Calculated properties

Task: estimate the rev-vdW-DF2 result for Ta in place of one Rh atom 4.3 Å below the Al/Rh-terminated RhAl(110) surface.
Answer: height of Ta above the clean surface's top atoms -4.23 Å, displacement of Ta from the lattice site 0.10 Å, distance from Ta to the nearest Al 2.68 Å, distance from Ta to the nearest Rh 2.87 Å, Bader charge of Ta -0.08 e and largest displacement of a host atom 0.18 Å

Task: estimate the rev-vdW-DF2 result for Ta in place of one Mo atom 4.4 Å below the Mo(110) surface.
Answer: height of Ta above the clean surface's top atoms -4.36 Å, displacement of Ta from the lattice site 0.01 Å, distance from Ta to the nearest Mo 2.75 Å, Bader charge of Ta 0.54 e and largest displacement of a host atom 0.03 Å